Computed values

1. orthorhombic Y₂NiGe₆ (Amm2), (0 1 0) slab, thickness t = 5.9 Å: LDA (remark: doubtful: it includes the strain energy of another functional's geometry) surface energy 1.38 J/m²
2. monoclinic Ba₃Pd₂Cu₂ (C2/m), (0 1 0) slab, thickness t = 4.4 Å: r2SCAN surface energy 0.57 J/m²
3. tetragonal SrIr₂In₂ (I4/mmm), (1 0 0) slab, thickness t = 9.0 Å: SevenNet-l3i5 (machine-learned potential) surface energy 0.73 J/m²
4. tetragonal Hf₂NbCN₂ (I4mm), (1 1 0) slab, thickness t = 9.0 Å: HSE06 (remark: doubtful: it includes the strain energy of another functional's geometry) surface energy 1.56 J/m²
5. Fe6Ge2P (P-62m), (10-10) surface, 16.4 Å film: MACE-MPA-0 (machine-learned potential) surface energy 1.59 J/m²
6. orthorhombic Hf₂ZrIrAu₂Al₃ (Amm2), (0 1 0) slab, thickness t = 5.8 Å: MACE-MPA-0 (machine-learned potential) surface energy 1.79 J/m²
7. NaBH4 (P42/nmc), (001) surface, 11.6 Å film: TPSS (remark: doubtful: it includes the strain energy of another functional's geometry) surface energy 0.11 J/m²
8. rhombohedral MgLaPdAg (R3m), (112̄0) slab, thickness t = 7.0 Å: PET-OMAD-S (machine-learned potential) surface energy 0.84 J/m²
9. hexagonal NbIrCo (P6₃/mmc), (112̄0) slab, thickness t = 8.4 Å: LDA (remark: doubtful: it includes the strain energy of another functional's geometry) surface energy 2.80 J/m²
10. tetragonal Mg₂Sc₂Co (I4/mmm), (1 0 1) slab, thickness t = 12.3 Å: PBEsol+SOC (remark: doubtful: it includes the strain energy of another functional's geometry) surface energy 1.22 J/m²
11. Ti4GaC2S (P-6m2), (11-20) surface, 6.2 Å film: HSE06 (remark: doubtful: it includes the strain energy of another functional's geometry) surface energy 2.46 J/m²
12. Li2MgIn (Fm-3m), (110) surface, 11.7 Å film: r2SCAN+SOC (remark: doubtful: it includes the strain energy of another functional's geometry) surface energy 0.70 J/m²
13. Sc2SbTe (P63/mmc), (11-20) surface, 8.2 Å film: HSE06 (remark: doubtful: it includes the strain energy of another functional's geometry) surface energy 0.89 J/m²
14. hexagonal VSn₂ (P6₂22), (0001) slab, thickness t = 12.1 Å: PBEsol (remark: doubtful) surface energy 1.03 J/m²
15. Cr2ZrS4 (C2/m), (001) surface, 16.2 Å film: BEEF-vdW (remark: doubtful: it includes the strain energy of another functional's geometry) surface energy 0.39 J/m²
16. monoclinic Ta₅Pt (C2/m), (1 0 0) slab, thickness t = 9.6 Å: SG4 (remark: doubtful: it includes the strain energy of another functional's geometry) surface energy 3.69 J/m²
17. orthorhombic WRh₃ (Pmmn), (1 0 0) slab, thickness t = 10.8 Å: LDA (remark: doubtful: it includes the strain energy of another functional's geometry) surface energy 2.99 J/m²
18. hexagonal AuCu₅ (P6̄2m), (101̄0) slab, thickness t = 11.7 Å: PBEsol surface energy 1.72 J/m²
19. pyrite-type GeN₂ (Pa3̄), (1 1 0) slab, thickness t = 6.6 Å: r2SCAN surface energy 2.68 J/m²
20. tetragonal MgSnP (P4/nmm), (1 0 0) slab, thickness t = 8.8 Å: PBEsol surface energy 0.53 J/m²
21. tetragonal LaScAl₂ (P4/mmm), (1 1 0) slab, thickness t = 5.0 Å: PBEsol surface energy 1.12 J/m²
22. CsAgTeCl6 (P312), (11-20) surface, 3.5 Å film: SevenNet-l3i5 (machine-learned potential) surface energy 0.12 J/m²
23. monoclinic AuIn₆Bi₂ (P2/m), (1 0 0) slab, thickness t = 13.4 Å: r2SCAN surface energy 0.42 J/m²
24. IrCo (I41/amd), (001) surface, 5.6 Å film: HISS (remark: doubtful: it includes the strain energy of another functional's geometry) surface energy 2.29 J/m²
25. Cs3VO2S2 (Imm2), (100) surface, 6.5 Å film: HSE06 (remark: doubtful: it includes the strain energy of another functional's geometry) surface energy 0.05 J/m²
26. orthorhombic Ag₂Nb₃Se₆Te (Amm2), (0 1 0) slab, thickness t = 5.1 Å: MACE-MPA-0 (machine-learned potential) surface energy 0.79 J/m²
27. V2MoGe6 (C222), (001) surface, 6.6 Å film: r2SCAN (remark: doubtful: it includes the strain energy of another functional's geometry) surface energy 1.39 J/m²
28. trigonal AuCuSnBi (P3m1), (112̄0) slab, thickness t = 6.5 Å: LDA (remark: doubtful: it includes the strain energy of another functional's geometry) surface energy 0.83 J/m²
29. monoclinic TiAlNb₂C₄ (C2/m), (0 1 0) slab, thickness t = 4.6 Å: r2SCAN+SOC surface energy 3.44 J/m²
30. tetragonal NbRuRhAl (P4mm), (1 1 0) slab, thickness t = 4.2 Å: r2SCAN+SOC (remark: doubtful: it includes the strain energy of another functional's geometry) surface energy 2.15 J/m²
31. rock-salt InAs (Fm-3m), (110) surface, 12.0 Å film: r2SCAN surface energy 0.59 J/m² [experiment: InAs (F-43m): surface energy = 0.43 J/m² (single crystal, (110) face, indentation)]
32. orthorhombic Sc₂Ga₃AlN₆ (Cmmm), (0 1 0) slab, thickness t = 12.8 Å: PBEsol surface energy 0.90 J/m²